Computed values

compound  system  method  remark  thermochemical threshold energy at 0 K [eV]
gas-phase dissociative ionization e⁻ + Al(tBu)Cl2 → Al(tBu)Cl + Cl⁺ + 2 e⁻  -  PBE0-D3(BJ)//ωB97X-D3(BJ)  not checked against measurements  17.89
EI fragmentation of gaseous Ga(PH₃) to Ga⁺ (Ga(PH₃) + e⁻ → Ga⁺ + PH₃ + 2e⁻)  -  ωB97M-V//ωB97X-D3(BJ)  not checked against measurements  6.05
gas-phase dissociative ionization e⁻ + GeH2Ph → GeH2 + Ph⁺ + 2 e⁻  -  r²SCAN-D4//ωB97X-D3(BJ)  not checked against measurements  10.91
Sn(NH₂)₂⁻ + Cl dissociation channel of electron attachment to an isolated SnCl(NH₂)₂ molecule  -  ωB97M-V//ωB97X-D3(BJ)  not checked against measurements  2.00
dissociative electron capture by WF₂(OH) in the gas phase giving WF₂ + OH⁻  -  CCSD(T)//ωB97X-D3(BJ)  not checked against measurements; a ground state's spin is unsure  2.51
gas-phase dissociative electron attachment e⁻ + WOF4(OMe2) → WOF3(OMe2) + F⁻  -  r²SCAN-D4//ωB97X-D3(BJ)  not checked against measurements  2.16
electron-impact fragmentation of HfCl₃(OSiH₃) gas into the positive ion HfCl₃⁺ and the negative ion SiH₃O⁻  -  ωB97M-V//ωB97X-D3(BJ)  not checked against measurements  10.69
electron-induced heterolytic cleavage BOCl → BO⁺ + Cl⁻ in the gas phase  -  CCSD(T)//ωB97X-D3(BJ)  not checked against measurements  14.57
gas-phase dissociative attachment (e + Ti(SH)₄ → SH + Ti(SH)₃⁻)  -  ωB97M-V//ωB97X-D3(BJ)  not checked against measurements; unsure, as CCSD(T) disagrees  0.87
the gas-phase dissociative electron attachment e⁻ + Pt(CO)2(NH3) → Pt(CO)2⁻ + NH3  -  B2GP-PLYP-D3(BJ)//ωB97X-D3(BJ)  not checked against measurements  -0.38
gas-phase DEA reaction Ta(CF₃)Cl₄ + e⁻ → Ta(CF₃)Cl₃ + Cl⁻  -  r²SCAN-D4//ωB97X-D3(BJ)  not checked against measurements  0.32
gas-phase EI fragmentation SnF₂Br₂ + e⁻ → [SnF₂Br]⁺ + Br + 2e⁻  -  PBE0-D3(BJ)//ωB97X-D3(BJ)  not checked against measurements  12.29
the gas-phase dissociative ionization e⁻ + HfCl2(NMe2)2 → HfCl(NMe2)2 + Cl⁺ + 2 e⁻  -  r²SCAN-D4//ωB97X-D3(BJ)  not checked against measurements  18.49
the gas-phase dissociative electron attachment e⁻ + Zn(iPr)2 → Zn(iPr) + iPr⁻  -  r²SCAN-D4//ωB97X-D3(BJ)  not checked against measurements  2.67
electron-impact fragmentation of Zn(NCO)₂ gas into the positive ion Zn(NCO)⁺ and the negative ion NCO⁻  -  B2GP-PLYP-D3(BJ)//ωB97X-D3(BJ)  not checked against measurements  9.80
neutral loss of PH₃ on electron ionization of gaseous Mo(CO)₃(PH₃) (products: Mo(CO)₃⁺ + PH₃ + 2 e⁻)  -  B2GP-PLYP-D3(BJ)//ωB97X-D3(BJ)  not checked against measurements  9.69
gas-phase dissociative electron attachment e⁻ + Et2O → CH3CH2OCH2CH2⁻ (as loosely held pieces) + H  parent molecule: diethyl ether  B2GP-PLYP-D3(BJ)//ωB97X-D3(BJ)  not checked against measurements  3.11
gas-phase dissociative electron attachment e⁻ + Si(vinyl)F3 → Si(vinyl)F2 + F⁻  -  CCSD(T)//ωB97X-D3(BJ)  not checked against measurements  3.74
dissociative ionization channel Pd(allyl)(g) + e⁻ → Pd⁺(g) + allyl(g) + 2 e⁻  -  r²SCAN-D4//ωB97X-D3(BJ)  not checked against measurements  10.30
gas-phase dissociative ionization e⁻ + Al(OiPr)2 → Al(OiPr) + OiPr⁺ (rearranged) + 2 e⁻  -  CCSD(T)//ωB97X-D3(BJ)  not checked against measurements  8.50
gas-phase dissociative electron attachment e⁻ + SiMe2(iPr) → SiMe(iPr) + CH3⁻  -  r²SCAN-D4//ωB97X-D3(BJ)  not checked against measurements  2.94
gas-phase dissociative electron attachment e⁻ + SiBr(NMe2) → Si(NMe2)⁻ + Br  -  PBE0-D3(BJ)//ωB97X-D3(BJ)  not checked against measurements; a ground state's spin is unsure  3.56
gas-phase dissociative attachment (e + Ir(OAc)₃ → OAc + Ir(OAc)₂⁻)  -  r²SCAN-D4//ωB97X-D3(BJ)  not checked against measurements  2.14
GeBrI⁻ + Br dissociation channel of electron attachment to an isolated GeBr₂I molecule  -  ωB97M-V//ωB97X-D3(BJ)  not checked against measurements  -0.28